monoclinic Mg4SSe3 in Pm, uniaxially strained by -2.4% along [001]
functional: DFT-PBEsol
a: 6.729 Å
lattice constant b: 4.216 Å
lattice parameter c: 7.053 Å
mass density: 3.039 g/cm^3
mean nearest-neighbour (NN) spacing: 2.503 Å
shortest Se–neighbor distance in the first coordination shell: 2.543 Å

zincblende GaN in F-43m, (001) plane strained biaxially by +1%
functional: DFT-PBEsol
energy relative to the unstrained structure: 1.820 meV per atom
avg. in-plane stress (+ = tension): 2.484 GPa

tetragonal Ni3PtFe4 in P4/mmm, under +2.25% shear between [001] and [110]
functional: PET-OMat-S (machine-learned potential)
energy relative to the unstrained structure: 2.267 meV per atom
τ: 2.710 GPa

tetragonal SnTiPb2O6 in P4mm, uniaxially strained by -1.2% along [001]
functional: DFT (LDA)
a: 5.594 Å
lattice parameter c: 4.062 Å
mass density: 8.843 g/cm^3
mean nearest-neighbour (NN) spacing: 2.036 Å
shortest Ti–neighbor distance in the first coordination shell: 1.770 Å
maximum first-shell Ti–neighbour separation r_max: 1.948 Å

monoclinic Ge3Si3N8 in Pm, uniaxially strained by +1% along [100]
functional: DFT-PBE
a: 7.951 Å
lattice constant b: 3.014 Å
lattice parameter c: 7.896 Å
mass density: 4.208 g/cm^3
mean nearest-neighbour (NN) spacing: 1.782 Å
shortest Si–neighbor distance in the first coordination shell: 1.742 Å

trigonal MoWNb in P3m1
functional: WC
density of electronic states g(E) within roughly 0.2 eV on either side of the Fermi level: 0.482 states/eV per atom
average Fermi velocity: 8.081 10⁵ m/s

CoNiAl2 in P4/mmm, +1.2% biaxial strain in the (100) plane
functional: DFT (LDA)
frequency of the lowest Γ-point optical mode (negative values denote imaginary frequencies): 185.4 cm-1

rhombohedral Ca3AsPO8 in R3m
functional: DFT-PBE
remark: doubtful
hole effective mass m_h* harmonically averaged over directions: 2.857 m0

orthorhombic TiHfSn2O6 in Amm2
functional: DFT-PBEsol
maximum first-shell O–neighbour separation r_max: 2.196 Å

orthorhombic TaSc3O7 in C2221
functional: MACE-MPA-0 (machine-learned potential)
frequency of the lowest Γ-point optical mode (negative values denote imaginary frequencies): -87.00 cm-1

monoclinic NbTaO5 in P21/m, uniaxially strained by -1.2% along [010]
functional: PET-OMat-S (machine-learned potential)
average volume per atom: 14.3 Å³ per atom

rhombohedral SnCuTeSe in R3m
functional: DFT-PBE
density of electronic states g(E) within roughly 0.2 eV on either side of the Fermi level: 0.398 states/eV per atom
average Fermi velocity: 6.986 10⁵ m/s